First-principles data

tungsten disulfide, 2D sheet, 180°-twisted bilayer, S-on-W stacking by DFT-LDA → ionization energy 5.50 eV
WSTe, 2D sheet, 2L, parallel, top-layer S over bottom-layer Te by r²SCAN (remark: doubtful) → ionization energy 3.10 eV
Bi2Se2Te, sheet, two layers, turned 180°, Se over Te by vdW-DF-cx → ionization energy 5.63 eV
Sb2SSeTe, sheet, two layers, parallel, Te over Sb by HSE03 (remark: doubtful) → ionization energy 6.01 eV
WSSe, sheet, two layers, parallel, S over a hollow by GGA-PBE (remark: doubtful) → ionization energy 4.19 eV
SnZnTe2, 2D sheet, 2L, parallel, top-layer Te over bottom-layer Zn by PBEsol+D3 (remark: doubtful) → ionization energy 5.72 eV
SnSSe, 2D sheet, 180°-twisted bilayer, Se-on-Sn stacking by PBE+D3(BJ) (remark: doubtful) → ionization energy 6.34 eV
molybdenum ditelluride, 2D sheet, parallel-stacked bilayer with Te in the hollow position by HSE (remark: doubtful) → ionization energy 5.13 eV
InGaS2, sheet, two layers, turned 180°, S over In by r2SCAN+D3(BJ) (remark: doubtful) → ionization energy 6.64 eV
PtSSe, 2D sheet by GGA-PBE (remark: doubtful) → ionization energy 5.51 eV
MoS2, sheet, two layers, parallel, S over S by PBE+D3(BJ) → ionization energy 5.70 eV
zirconium disulfide, 2D sheet, 180°-twisted bilayer, S-on-Zr stacking by rev-vdW-DF2 (remark: doubtful) → ionization energy 6.55 eV